First-principles data

1. AlInO3 (space group R-3): r²SCAN heat of formation -2.57 eV per atom
2. Fe4 In9 Sm11 (space group Cmmm, orthorhombic): PBE heat of formation -0.32 eV per atom
3. NiZnSn2 (space group P-3m1): PW91 (remark: doubtful: it includes the strain energy of another functional's geometry) heat of formation -0.13 eV per atom
4. Mg4CBr4 (space group I4/mmm): LDA (remark: doubtful: it includes the strain energy of another functional's geometry) heat of formation -0.90 eV per atom
5. Cl1 Sb1 Sr2 (space group P3m1, trigonal): r²SCAN (remark: doubtful: it includes the strain energy of another functional's geometry) heat of formation -1.78 eV per atom
6. B2 TmMg (space group Pm-3m, cubic): PET-OMat-S (machine-learned potential) heat of formation -0.06 eV per atom
7. B1 Ga3 In1 (space group Pm-3m, cubic): PBEsol heat of formation 0.38 eV per atom
8. B1 C2 Li2 (space group I4/mmm, tetragonal): optB88-vdW (remark: doubtful: it includes the strain energy of another functional's geometry) heat of formation 0.56 eV per atom
9. BN (space group Fm-3m): MS2 (remark: doubtful: it includes the strain energy of another functional's geometry) heat of formation 0.58 eV per atom [experiment: BN (hexagonal, P63/mmc): formation enthalpy = -254.4 kJ/mol, or -1.318 eV/atom (298 K)]
10. cubic strontium tin oxide: r²SCAN heat of formation -2.48 eV per atom
11. Hf1 N3 Ti2 (space group I4/mmm, tetragonal): r²SCAN (remark: doubtful: it includes the strain energy of another functional's geometry) heat of formation -1.98 eV per atom
12. Co1 Hf2 Ni3 Si4 (space group C222, orthorhombic): LDA (remark: doubtful: it includes the strain energy of another functional's geometry) heat of formation -0.82 eV per atom